Calculated properties

Q: What does GGA-PBEsol give for the Co-Pd-Ni compound Co7Pd2Ni (space group #156)?
A: The N(E) within ~0.4 eV of E_F is 0.967 states/eV per atom, the spin polarisation in the vicinity of the Fermi level is -60.60 % and the largest atomic spin magnetic moment is 1.815 μ_B.

Q: What does GGA-PBEsol give for a zinc atom occupying a silicon lattice site (6-fold site) in niobium silicide (Nb10Si7) (space group #162) (1 of 14 replaced)?
A: The N(E) within ~0.4 eV of E_F is 0.507 states/eV per atom.

Q: What does HSE give for the Cr-Ir compound Cr2Ir (space group #227)?
A: The N(E) within ~0.4 eV of E_F is 0.507 states/eV per atom.

Task: estimate the HSE result for the Y-Rh-Zn compound YRh2Zn3 (space group #191).
Answer: N(E) within ~0.4 eV of E_F 0.398 states/eV per atom

Q: What does r²SCAN give for Se substituting for N (site 1 of 4) in Hf6TiN7 (space group R-3m) (14.3% Se)?
A: The N(E) within ~0.4 eV of E_F is 0.376 states/eV per atom.

Q: What does r²SCAN give for the Y-Al compound Y2Al (space group #62)?
A: The N(E) within ~0.4 eV of E_F is 0.834 states/eV per atom.

Q: What does mBEEF give for lanthanum iridium zinc germanide (La2Ir4ZnGe3) (space group #115)?
A: The N(E) within ~0.4 eV of E_F is 0.521 states/eV per atom.

Q: What does GGA-PBEsol give for a manganese atom occupying a copper lattice site (site 6 of 7) in Ni-Cu compound Ni5Cu7 (space group #156) (x_Mn = 4.76%)?
A: The N(E) within ~0.4 eV of E_F is 0.952 states/eV per atom, the spin polarisation in the vicinity of the Fermi level is -35.59 %, the total spin magnetic moment of the cell is 9.184 μ_B and the largest atomic spin magnetic moment is 3.339 μ_B.

Q: What does r²SCAN give for Ag substituting for Ni in Ti2Pt2NiCuAl2 (space group P-4m2) (1 in 4)?
A: The N(E) within ~0.4 eV of E_F is 0.537 states/eV per atom.

Task: estimate the GGA-PBEsol result for La4PS3 (space group #139).
Answer: N(E) within ~0.4 eV of E_F 0.476 states/eV per atom, shear modulus (VRH average) 46.42 GPa, VRH-averaged elastic modulus E 118.3 GPa, elastic stiffness coefficient c11 212.9 GPa, elastic stiffness coefficient c12 24.43 GPa and elastic stiffness coefficient c13 24.57 GPa

Q: What does r²SCAN give for a hafnium atom occupying a zirconium lattice site (site 1 of 3) in zirconium niobium carbide (Zr6NbC7) (space group #166) (1 of 18 replaced)?
A: The N(E) within ~0.4 eV of E_F is 0.195 states/eV per atom.

Task: estimate the AM05 result for Sn substituting for Bi in LiBi (space group P4/mmm) (1 in 16).
Answer: N(E) within ~0.4 eV of E_F 0.339 states/eV per atom

Task: estimate the GGA-PBEsol result for a neutral Au vacancy (site 5 of 7) in MnAu14Ge (space group Amm2) (32-atom cell).
Answer: N(E) within ~0.4 eV of E_F 0.378 states/eV per atom, spin polarisation in the vicinity of the Fermi level -11.49 % and largest atomic spin magnetic moment 4.082 μ_B

Task: estimate the vdW-DF3-opt2 result for CoPdNiSi6 (space group P3m1) (remark: doubtful).
Answer: N(E) within ~0.4 eV of E_F 0.213 states/eV per atom

Task: estimate the HSE result for a neutral tantalum-on-titanium antisite defect in Ti-Ta-Pt compound TiTa5Pt2 (space group #115) (32-atom supercell).
Answer: N(E) within ~0.4 eV of E_F 0.656 states/eV per atom

Task: estimate the r2SCAN-L result for lanthanum ruthenium zinc carbide (LaRu2Zn2C) (space group #123).
Answer: N(E) within ~0.4 eV of E_F 0.483 states/eV per atom

Task: estimate the r²SCAN result for a neutral yttrium vacancy in Y-Pt-Zn-Ga compound Y2Pt3ZnGa4 (space group #115) (30-atom supercell).
Answer: N(E) within ~0.4 eV of E_F 0.481 states/eV per atom

Task: estimate the r2SCAN+SOC result for a neutral Bi-on-Pt antisite (11-fold site) in Pt5SiBi (space group P4/mmm) (28-atom cell).
Answer: N(E) within ~0.4 eV of E_F 0.431 states/eV per atom

Q: What does DFT-LDA give for a sodium atom occupying a zirconium lattice site in L12 ZrRh3 (space group #221) (1 of 8 replaced)?
A: The N(E) within ~0.4 eV of E_F is 0.969 states/eV per atom.

Q: What does r²SCAN give for Ga substituting for Al (site 2 of 3) in Ru6Al5P (space group C2/m) (1 in 10)?
A: The N(E) within ~0.4 eV of E_F is 0.553 states/eV per atom.

Q: What does MS1 give for a gallium atom occupying a germanium lattice site (next to 6 Ni and 3 Pd) in palladium nickel germanide (PdNiGe) (space group #157) (1 of 9 replaced)?
A: The N(E) within ~0.4 eV of E_F is 0.358 states/eV per atom.

Task: estimate the r2SCAN+D3(BJ)-ATM result for Sr4MoVO8 (space group Cmmm).
Answer: N(E) within ~0.4 eV of E_F 0.223 states/eV per atom, spin polarisation in the vicinity of the Fermi level 82.81 % and largest atomic spin magnetic moment 1.230 μ_B

Q: What does HSE give for barium iridium gallium nitride (Ba2IrGaN) (space group #123) (remark: doubtful: the cell's symmetry or starting geometry may have kept it from a lower structure)?
A: The N(E) within ~0.4 eV of E_F is 0.497 states/eV per atom.

Task: estimate the GGA-PBEsol result for a hafnium atom occupying a zirconium lattice site in scandium zirconium phosphide (ScZrP2) (space group #166) (1 of 7 replaced).
Answer: N(E) within ~0.4 eV of E_F 0.354 states/eV per atom